First-principles data

Crystal  Space group  System  Functional  Mean U by linear response [eV]  Mean V to the ligands by linear response [eV]  D share of the valence-band top by PBEsol+U+V [%]
Li4Mn3O8  F222, orthorhombic  element: Mn  PBEsol+U+V  7.35  1.21  5
CoMnF6  R-3, rhombohedral  element: Co  PBEsol+U+V  8.72  1.39  19
Ca4CoO5  R-3m, rhombohedral  element: Co  PBEsol+U+V  6.90  0.65  9
KCrF3  I4/mcm  element: Cr  PBEsol+U+V  6.77  1.39  70
Fe3VO6  Pna21, orthorhombic  element: Fe  PBEsol+U+V  6.18  1.13  39
α-Fe2O3  R-3c  element: Fe  PBEsol+U+V  6.23  1.09  17
zinc-blende cobaltous oxide  -  element: Co  PBEsol+U+V  7.31  1.04  32
Fe9O10  P-1, triclinic  element: Fe  PBEsol+U+V  6.60  0.68  29